Compound & System & Theory & Remark & Result \\
\hline
isolated neutral Ga–Cs atom pair & lowest electronic state found, head-on collision, by centre-of-mass energy & scalar-relativistic LDA & not checked against measurements & distance of closest approach (at 1 eV) 2.279 Å; distance of closest approach (at 3 eV) 2.073 Å; distance of closest approach (at 10 eV) 1.771 Å; distance of closest approach (at 30 eV) 1.473 Å; distance of closest approach (at 100 eV) 1.152 Å; distance of closest approach (at 300 eV) 0.898 Å \\
isolated neutral Ni–Os atom pair & lowest electronic state found, head-on collision, by centre-of-mass energy & scalar-relativistic Hartree-Fock & not checked against measurements & distance of closest approach (at 300 eV) 0.859 Å; distance of closest approach (at 1000 eV) 0.650 Å; distance of closest approach (at 3000 eV) 0.4755 Å \\
isolated neutral Cs–Tl atom pair & lowest electronic state found, head-on collision, by centre-of-mass energy & scalar-relativistic Hartree-Fock & not checked against measurements & distance of closest approach (at 300 eV) 1.062 Å; distance of closest approach (at 1000 eV) 0.794 Å; distance of closest approach (at 3000 eV) 0.581 Å \\
isolated neutral Si–Ge atom pair & lowest electronic state found, head-on collision, by centre-of-mass energy & scalar-relativistic PBE0 & not checked against measurements & distance of closest approach (at 1 eV) 1.684 Å; distance of closest approach (at 3 eV) 1.597 Å; distance of closest approach (at 10 eV) 1.421 Å; distance of closest approach (at 30 eV) 1.190 Å; distance of closest approach (at 100 eV) 0.910 Å; distance of closest approach (at 300 eV) 0.694 Å \\
isolated neutral Li–Ti atom pair & lowest electronic state found, head-on collision, by centre-of-mass energy & scalar-relativistic CCSD(T) & not checked against measurements & distance of closest approach (at 1 eV) 1.849 Å; distance of closest approach (at 3 eV) 1.512 Å; distance of closest approach (at 10 eV) 1.154 Å; distance of closest approach (at 30 eV) 0.901 Å; distance of closest approach (at 100 eV) 0.629 Å; distance of closest approach (at 300 eV) 0.4183 Å \\
isolated neutral Zn–Ag atom pair & lowest electronic state found, head-on collision, by centre-of-mass energy & scalar-relativistic r2SCAN & not checked against measurements & distance of closest approach (at 1000 eV) 0.619 Å; distance of closest approach (at 3000 eV) 0.4484 Å \\
an isolated pair of neutral He and Xe atoms & lowest electronic state found, head-on collision, by centre-of-mass energy & scalar-relativistic PBE0 & the same calculation in r2SCAN missed its lab check on noble gases' repulsion below 80 eV & distance of closest approach (at 1 eV) 2.143 Å; distance of closest approach (at 3 eV) 1.802 Å; distance of closest approach (at 10 eV) 1.399 Å; distance of closest approach (at 30 eV) 1.028 Å; distance of closest approach (at 100 eV) 0.717 Å; distance of closest approach (at 300 eV) 0.485 Å \\
isolated neutral Li–Sr atom pair & lowest electronic state found, head-on collision, by centre-of-mass energy & scalar-relativistic ωB97M-V & not checked against measurements & distance of closest approach (at 1000 eV) 0.3025 Å; distance of closest approach (at 3000 eV) 0.1744 Å \\
isolated neutral C–Cl atom pair & lowest electronic state found, head-on collision, by centre-of-mass energy & scalar-relativistic Hartree-Fock & not checked against measurements & distance of closest approach (at 1 eV) 1.300 Å; distance of closest approach (at 3 eV) 1.237 Å; distance of closest approach (at 10 eV) 1.111 Å; distance of closest approach (at 30 eV) 0.949 Å; distance of closest approach (at 100 eV) 0.732 Å; distance of closest approach (at 300 eV) 0.4972 Å \\
isolated neutral F–Zn atom pair & lowest electronic state found, head-on collision, by centre-of-mass energy & scalar-relativistic Hartree-Fock & not checked against measurements & distance of closest approach (at 1 eV) 1.412 Å; distance of closest approach (at 3 eV) 1.345 Å; distance of closest approach (at 10 eV) 1.211 Å; distance of closest approach (at 30 eV) 1.040 Å; distance of closest approach (at 100 eV) 0.811 Å; distance of closest approach (at 300 eV) 0.593 Å \\
isolated neutral Sr–Ba atom pair & lowest electronic state found, head-on collision, by centre-of-mass energy & scalar-relativistic ωB97M-V & not checked against measurements & distance of closest approach (at 1 eV) 3.387 Å; distance of closest approach (at 3 eV) 2.498 Å; distance of closest approach (at 10 eV) 2.028 Å; distance of closest approach (at 30 eV) 1.664 Å; distance of closest approach (at 100 eV) 1.292 Å; distance of closest approach (at 300 eV) 0.978 Å \\
isolated neutral I–Hf atom pair & lowest electronic state found, head-on collision, by centre-of-mass energy & scalar-relativistic r2SCAN & not checked against measurements; lacks spin-orbit coupling, which matters here & distance of closest approach (at 1 eV) 2.049 Å; distance of closest approach (at 3 eV) 1.971 Å; distance of closest approach (at 10 eV) 1.803 Å; distance of closest approach (at 30 eV) 1.572 Å; distance of closest approach (at 100 eV) 1.267 Å \\
an isolated pair of neutral W and Os atoms & lowest electronic state found, head-on collision, by centre-of-mass energy & scalar-relativistic r2SCAN & not checked against measurements & distance of closest approach (at 300 eV) 0.984 Å; distance of closest approach (at 1000 eV) 0.761 Å; distance of closest approach (at 3000 eV) 0.580 Å \\
isolated neutral Si–Rh atom pair & lowest electronic state found, head-on collision, by centre-of-mass energy & scalar-relativistic Hartree-Fock & not checked against measurements & distance of closest approach (at 1000 eV) 0.528 Å; distance of closest approach (at 3000 eV) 0.3584 Å \\
isolated neutral Be–Se atom pair & lowest electronic state found, head-on collision, by centre-of-mass energy & scalar-relativistic MP2 & not checked against measurements & distance of closest approach (at 1 eV) 1.427 Å; distance of closest approach (at 3 eV) 1.359 Å; distance of closest approach (at 10 eV) 1.210 Å; distance of closest approach (at 30 eV) 0.993 Å; distance of closest approach (at 100 eV) 0.715 Å; distance of closest approach (at 300 eV) 0.511 Å \\
isolated neutral Sc–Br atom pair & lowest electronic state found, head-on collision, by centre-of-mass energy & scalar-relativistic Hartree-Fock & not checked against measurements & distance of closest approach (at 1 eV) 1.907 Å; distance of closest approach (at 3 eV) 1.816 Å; distance of closest approach (at 10 eV) 1.628 Å; distance of closest approach (at 30 eV) 1.379 Å; distance of closest approach (at 100 eV) 1.063 Å; distance of closest approach (at 300 eV) 0.799 Å \\
isolated neutral Ne–S atom pair & lowest electronic state found, head-on collision, by centre-of-mass energy & scalar-relativistic MP2 & not checked against measurements & distance of closest approach (at 1 eV) 2.079 Å; distance of closest approach (at 3 eV) 1.692 Å; distance of closest approach (at 10 eV) 1.275 Å; distance of closest approach (at 30 eV) 1.016 Å; distance of closest approach (at 100 eV) 0.774 Å; distance of closest approach (at 300 eV) 0.577 Å \\
isolated neutral V–Hg atom pair & lowest electronic state found, head-on collision, by centre-of-mass energy & scalar-relativistic Hartree-Fock & not checked against measurements & distance of closest approach (at 1000 eV) 0.649 Å; distance of closest approach (at 3000 eV) 0.4641 Å \\
isolated neutral Fe–Kr atom pair & lowest electronic state found, head-on collision, by centre-of-mass energy & scalar-relativistic CCSD(T) & not checked against measurements; less sure, as one determinant describes the pair poorly & distance of closest approach (at 1 eV) 2.376 Å; distance of closest approach (at 3 eV) 1.949 Å; distance of closest approach (at 10 eV) 1.599 Å \\
isolated neutral Sc–Ga atom pair & lowest electronic state found, head-on collision, by centre-of-mass energy & scalar-relativistic PBE0 & not checked against measurements & distance of closest approach (at 1000 eV) 0.523 Å; distance of closest approach (at 3000 eV) 0.3583 Å \\
isolated neutral P–Co atom pair & lowest electronic state found, head-on collision, by centre-of-mass energy & scalar-relativistic LDA & not checked against measurements & distance of closest approach (at 1000 eV) 0.4614 Å; distance of closest approach (at 3000 eV) 0.3076 Å \\
isolated neutral Ar–K atom pair & lowest electronic state found, head-on collision, by centre-of-mass energy & scalar-relativistic MP2 & not checked against measurements & distance of closest approach (at 1000 eV) 0.4621 Å; distance of closest approach (at 3000 eV) 0.2989 Å \\
isolated neutral P–Se atom pair & lowest electronic state found, head-on collision, by centre-of-mass energy & scalar-relativistic CCSD(T) & not checked against measurements & distance of closest approach (at 1 eV) 1.624 Å; distance of closest approach (at 3 eV) 1.566 Å; distance of closest approach (at 10 eV) 1.437 Å; distance of closest approach (at 30 eV) 1.248 Å; distance of closest approach (at 100 eV) 0.975 Å; distance of closest approach (at 300 eV) 0.723 Å \\
isolated neutral Be–Kr atom pair & lowest electronic state found, head-on collision, by centre-of-mass energy & scalar-relativistic PBE0 & not checked against measurements & distance of closest approach (at 1000 eV) 0.3338 Å; distance of closest approach (at 3000 eV) 0.1957 Å \\